Calculated properties

When Au2In2SeS3 [Cm] is calculated with PBEsol, the mean electron mass is 0.54 m_e.
We ran vdW-DF-cx on Rb₂AuBr [Fm3̄m] and found that its mean electron mass is 0.44 m_e.
When BaCuAuF6 [C2] is calculated with r2SCAN+D3(BJ) (remark: doubtful), the mean electron mass is 3.04 m_e.
We ran HSE06 on CsAlBiH [P3m1] and found that its mean electron mass is 0.08 m_e.
We ran LDA on Ti₂Pd₂GeSi [R3m] and found that its mean electron mass is 1.14 m_e.
We ran PBEsol on CsNa2BN2 [I4/mmm] and found that its mean electron mass is 0.36 m_e.
We ran r2SCAN on ordered K₀.₂Na₀.₈I [R3̄m] and found that its mean electron mass is 0.30 m_e.
We ran mBJ on CsBiS₂ [R3m] and found that its mean electron mass is 0.33 m_e.
When CsNa2Au3Bi2 [R-3m] is calculated with LAK (remark: doubtful: it relaxed to a cell whose proportions differ from the given one's by over 8%), the mean electron mass is 0.19 m_e.
We ran r2SCAN+D3(BJ) on Cs₅CuSb₂ [R3̄m] and found that its mean electron mass is 0.48 m_e.
We ran HSE06 on BaYS₂F [P4/mmm] and found that its mean electron mass is 0.38 m_e.
When NaRbBi2Te4 [C2] is calculated with r2SCAN+D3(BJ)-ATM, the mean electron mass is 0.40 m_e.
We ran LDA on Ba₂Bi₂O₂Te₃ [C2/m] (remark: doubtful) and found that its mean electron mass is 0.24 m_e.
When ordered AlAs₀.₄Sb₀.₆ [R3m] is calculated with PBEsol, the mean electron mass is 0.11 m_e.
When SiSb₂S₄ [R3̄m] is calculated with r2SCAN+rVV10, the mean electron mass is 0.25 m_e.
When NaTlSe₂ [R3m] is calculated with r2SCAN-L (remark: doubtful: the gap is so narrow that the bands may be inverted), the mean electron mass is 0.09 m_e.
When ScAgS₂ [P3̄m1] is calculated with WC, the mean electron mass is 0.47 m_e.
We ran vdW-DF2 on CsRbLi2HfSe4 [P2] and found that its mean electron mass is 0.58 m_e.
We ran PBEsol on Y₂NbVO₈ [I4̄] (remark: doubtful) and found that its mean electron mass is 3.00 m_e.
When SrIn2S2Se2 [Cccm] is calculated with SG4, the mean electron mass is 0.23 m_e.
When Lu4N2Te2Se [C2/m] is calculated with PBEsol, the mean electron mass is 0.44 m_e.
When Bi₂GeSb₂Te₇ [P3̄m1] is calculated with LDA, the mean electron mass is 0.15 m_e.
We ran LDA on aluminum vanadate [Cmcm] (remark: doubtful) and found that its mean electron mass is 2.20 m_e.
We ran r2SCAN+SOC on Al₃AsSb₂ [P3m1] and found that its mean electron mass is 0.13 m_e.